Computed values

Calculations on Au3NiHf2 (No. 99) with DFT (r2SCAN) yield an interband ε2 at 3 eV of 20 and an interband ε2 at 5 eV of 11.
With DFT (r2SCAN), we obtain for Ru3Mo2V4 (No. 164) an interband ε2 at 0.5 eV of 87, an interband ε2 at 0.75 eV of 84, an interband ε2 at 1 eV of 75, an interband ε2 at 1.25 eV of 56, an interband ε2 at 1.5 eV of 44 and an interband ε2 at 2 eV of 36.
With DFT (r2SCAN), we obtain for Ti2CBi (No. 194) an interband ε2 at 3 eV of 14 and an interband ε2 at 5 eV of 14.
Calculations on Hf6RuSb2 (P-62m) with DFT (r2SCAN) yield an interband ε2 at 0.5 eV of 58, an interband ε2 at 0.75 eV of 38, an interband ε2 at 1 eV of 29, an interband ε2 at 1.25 eV of 29, an interband ε2 at 1.5 eV of 27 and an interband ε2 at 2 eV of 20.
Calculations on Ga2Cd2Sr (No. 139) with DFT (r2SCAN) yield an interband ε2 at 0.5 eV of 22, an interband ε2 at 0.75 eV of 17, an interband ε2 at 1 eV of 12, an interband ε2 at 1.25 eV of 11, an interband ε2 at 1.5 eV of 12 and an interband ε2 at 2 eV of 15.
With DFT (r2SCAN), we obtain for Ba2Cu5Al5 (Amm2) an interband ε2 at 0.5 eV of 76, an interband ε2 at 0.75 eV of 47, an interband ε2 at 1 eV of 33, an interband ε2 at 1.25 eV of 25, an interband ε2 at 1.5 eV of 26 and an interband ε2 at 2 eV of 25.
Calculations on Zn3Mo3N (No. 227) with DFT (r2SCAN) yield an interband ε2 at 0.5 eV of 17, an interband ε2 at 0.75 eV of 24, an interband ε2 at 1 eV of 26, an interband ε2 at 1.25 eV of 32, an interband ε2 at 1.5 eV of 29 and an interband ε2 at 2 eV of 31.
With DFT (r2SCAN), we obtain for Au4BaSi2 (No. 65) an interband ε2 at 3 eV of 12 and an interband ε2 at 5 eV of 5.7.
With DFT (r2SCAN), we obtain for HfScN2 (No. 194) an interband ε2 at 0.5 eV of 13, an interband ε2 at 0.75 eV of 7.1, an interband ε2 at 1 eV of 4.9, an interband ε2 at 1.25 eV of 6.3, an interband ε2 at 1.5 eV of 11 and an interband ε2 at 2 eV of 5.7.
With DFT (r2SCAN), we obtain for Zn2Mg3Sr (No. 12) an interband ε2 at 0.5 eV of 107, an interband ε2 at 0.75 eV of 53, an interband ε2 at 1 eV of 33, an interband ε2 at 1.25 eV of 24, an interband ε2 at 1.5 eV of 19 and an interband ε2 at 2 eV of 14.
With DFT (r2SCAN), we obtain for Sn3Pd4SrBa2 (No. 115) an interband ε2 at 0.5 eV of 74, an interband ε2 at 0.75 eV of 36, an interband ε2 at 1 eV of 25, an interband ε2 at 1.25 eV of 20, an interband ε2 at 1.5 eV of 17 and an interband ε2 at 2 eV of 8.8.
With DFT (r2SCAN), we obtain for ZnAuCu6 (No. 187) an interband ε2 at 0.5 eV of 68, an interband ε2 at 0.75 eV of 19, an interband ε2 at 1 eV of 11, an interband ε2 at 1.25 eV of 12, an interband ε2 at 1.5 eV of 20 and an interband ε2 at 2 eV of 11.